Calculations on an O atom (bonded to 2 In, 1 Ga and 1 Zn; 3.05 Å from the defect) at an O vacancy (charge 0; the missing O was bonded to 2 In and 1 Zn; nearest metals Zn at 1.6 Å, In at 1.9 Å, In at 1.9 Å, Ga at 3.3 Å and Zn at 3.6 Å) in a-InGaZnO4 obtained at a quenching rate of 3 K ps⁻¹ with r2SCAN meta-GGA (remark: not checked against measurements; a learned potential made the glass; with the core hole its sign may differ) yield an initial-state contribution to the O 1s binding energy shift from the average over O atoms in the defect-free film of 0.48 eV and an initial-state O 1s core-level binding energy shift relative to the same atom in the defect-free structure of 0.06 eV.